adsorbate-free Ta(110) surface, ordered monolayer of the thiol C10H5F17S (R-SH → RS* + ½ H2, R = 1H,1H,2H,2H-perfluorodecyl), 1-molecule cell, 3.26 molecules/nm² by r2SCAN+rVV10 on rev-vdW-DF2 geometries (remark: this kind of calculation missed its lab check; such changes were mostly too negative) -> Φ_coated − Φ_uncoated -0.25 eV
CHNH₂* -> CHNH* + H* on PtSi(011) with Si termination, in the b < a < c setting by harmonic transition-state theory on optB88-vdW//rev-vdW-DF2 (remark: the same calculation in rev-vdW-DF2 missed its lab check on barriers) -> 200 °C forward rate constant, log10(k/s⁻¹) 5.6, 300 °C forward rate constant, log10(k/s⁻¹) 6.8, 400 °C forward rate constant, log10(k/s⁻¹) 7.7, log10 of the reverse reaction rate per site in s⁻¹ at unit coverages and 300 °C 5.2